DFT results

r²SCAN gives TiIrO4 in I-4m2 a magnetic moment of 0.00 μB per atom.